rhombohedral Au1 C4 Rh5 in No. 166 was studied in r²SCAN, where its enthalpy of formation equals 0.28 eV per atom.
orthorhombic S2 Sc1 in No. 62 was studied in r²SCAN, where its enthalpy of formation equals -1.67 eV per atom.
Within r2SCAN+rVV10, monoclinic Se1 Te2 Zn3 in No. 9 is found to have an enthalpy of formation of -0.62 eV per atom.
orthorhombic P4 Ru3 in No. 55 was studied in r2SCAN+rVV10, where its enthalpy of formation equals -0.52 eV per atom.
monoclinic Ba1 Ir2 S4 in No. 11 (NM calculation) was studied in r²SCAN, where its enthalpy of formation equals -1.04 eV per atom.
Within r²SCAN, hexagonal K1 Mn1 P1 in No. 194 is found to have an enthalpy of formation of -0.48 eV per atom.
Within r2SCAN+U+rVV10, monoclinic Al1 Cl4 O2 W1 in No. 12 is found to have an enthalpy of formation of -1.81 eV per atom.
triclinic As2 Se5 Zr1 in No. 2 was studied in r2SCAN+rVV10, where its enthalpy of formation equals -0.65 eV per atom.
TiP3N6 in C2/c was studied in r2SCAN+rVV10, where its enthalpy of formation equals -0.68 eV per atom.
cubic Tc1 V1 in No. 221 was studied in r²SCAN, where its enthalpy of formation equals -0.45 eV per atom.
Within r²SCAN, monoclinic N5 W1 Y3 in No. 12 is found to have an enthalpy of formation of -1.36 eV per atom.
tetragonal Al1 Ge1 Mn6 Ti4 in No. 107 was studied in r²SCAN, where its enthalpy of formation equals -0.23 eV per atom.
orthorhombic B20 Ga3 Ti13 in No. 47 was studied in r²SCAN, where its enthalpy of formation equals -0.97 eV per atom.
monoclinic Fe1 O5 Ru1 Sc1 in No. 9 was studied in r2SCAN+U, where its enthalpy of formation equals -2.18 eV per atom.
Within r²SCAN, tetragonal Fe1 Mn3 Ni4 in No. 139 is found to have an enthalpy of formation of -0.20 eV per atom.
orthorhombic N5 Sc3 W1 in No. 62 was studied in r²SCAN, where its enthalpy of formation equals -1.33 eV per atom.